First-principles data

OsNi6Cu (P4/mmm); MACE-MPA-0 (machine-learned potential) (remark: without LO-TO splitting); ω_max(Γ) 241 1/cm